{"formula": "InGaZnO4 (amorphous, low density, 5.53 g/cm³)", "case": "In atom (neighbours O at 2.12, 2.15 and 2.17 Å; H at 1.78 Å; nearest metal Ga at 3.34 Å; 1.78 Å from the defect) at an O vacancy holding one H (charge 0; as H on metal; the missing O was bonded to 4 In; nearest metals In at 2.1 Å, In at 2.2 Å, In at 2.6 Å, In at 2.7 Å and Ga at 3.6 Å)", "xc": "LAK on r2SCAN geometries", "remark": "a learned potential made the glass; this form is never the stable one in HSE06", "net s spin on the atom (in its PAW sphere) [electrons]": 0.022, "net p spin on the atom (in its PAW sphere) [electrons]": 0.065, "net d spin on the atom (in its PAW sphere) [electrons]": 0.008}